Simulation summary

compound	system	theory	remark	result
clean ruthenium (0001) surface	reaction Ta(NtBu)(NMe2)3 → C10H26N4Ta* + H* (by C-H scission; Ta(NtBu)(NMe2)3 = (tert-butylimido)tris(dimethylamido)tantalum) at a full inhibitor layer of butanethiol (bound by BuSH → C4H9S* + ½ H2; 5.7 per nm²), less one molecule per cell,, 1.57 nm² cell	r2SCAN+rVV10	an unconfirmed saddle	reacting C-H distance at the transition state 1.73 Å; reacting H-Ru distance at the transition state 1.67 Å; reacting C-Ru distance at the transition state 2.45 Å
bare TiN(100)	reaction [C4H7O2]* + Ru(EtCp)2 → EtCp* + [C4H7O2]Ru(EtCp)* (Ru(EtCp)2 = bis(ethylcyclopentadienyl)ruthenium) at a full inhibitor layer of butanoic acid (bound by nPrCOOH → C4H7O2* + ½ H2; 5.6 per nm²), less one molecule per cell,, 1.78 nm² cell, gas at 10 Pa	transition-state theory on r2SCAN+rVV10	not checked against measurements; a lower path may exist; from a constrained structure, not a true saddle; with estimated vibrations	Arrhenius activation energy of the reaction from the adsorbed state (250 °C) 5.58 eV; log10 of the prefactor of the reaction from the adsorbed state in s⁻¹ (250 °C) 13.5; log10 of the rate constant of the reaction from the adsorbed state in s⁻¹ (250 °C) -40.3; log10 of the reaction probability per collision (250 °C) -52.4
a-HfO$_2$ (6.7 OH/nm²)	reaction O-H* + HfCp(OMe)3 → O-Hf(C5H5)(OMe)2* + MeOH (HfCp(OMe)3 = (cyclopentadienyl)trimethoxohafnium) at a full inhibitor layer of aniline (bound by aniline + OH* → C6H6N* + H2O; 4.2 per nm²), 1.19 nm² cell	ωB97M-V//r2SCAN+rVV10	not checked against measurements; a surface atom is drawn up, over an unknown barrier; one patch of a glass that a learned potential made	reaction energy (from the separated reactants to the adsorbed products) 0.65 eV; reaction energy (from the separated reactants to the separated products) 1.28 eV
methylated amorphous SiO2 (a model of SiOCH), with 2.8 Si-CH3 and 1.4 OH per nm², carrying the product of O-H* + MoCp2H2 → O-MoH2(C5H5)* + CpH	reaction MoH2(C5H5)* + H2 → MoH3* + CpH, 1.45 nm² cell	r2SCAN+rVV10	not checked against measurements; a higher saddle may lie on the way; an unconfirmed saddle; one patch of a glass that a learned potential made; the slab may have a lower form	activation barrier (from the adsorbed state) 0.83 eV; transition-state energy (relative to the separated reactants) 0.53 eV
clean tungsten (110) surface	reaction HfCl4 → HfCl3* + Cl* at a full inhibitor layer of CF3C2H4SH (bound by CF3C2H4SH → C3H4SF3* + ½ H2; 6.1 per nm²), 1.48 nm² cell, gas at 10 Pa	transition-state theory on rev-vdW-DF2//r2SCAN+rVV10	not checked against measurements; a higher saddle may lie on the way; an inhibitor lifts off the surface, over an unknown barrier; from a constrained structure, not a true saddle; includes a rearrangement of the surface; the inhibitors move aside, over an unknown barrier; the top may be a constrained point on the way into the layer; with estimated vibrations	Arrhenius activation energy of the reaction from the adsorbed state (250 °C) 3.10 eV; log10 of the rate constant of the reaction from the adsorbed state in s⁻¹ (250 °C) -18.6; log10 of the reaction probability per collision (250 °C) -33.6
clean copper (111) surface	HfCl4 adsorbed on a full inhibitor layer of FC6H4NH2 (bound by FC6H4NH2 → C6H5NF* + ½ H2; 5.4 per nm²), 1.48 nm² cell, gas at 10 Pa	transition-state theory on rev-vdW-DF2//r2SCAN+rVV10	not checked against measurements; with estimated vibrations	log10 of the equilibrium fractional coverage by the intact molecule, ignoring reactions (250 °C) -9.8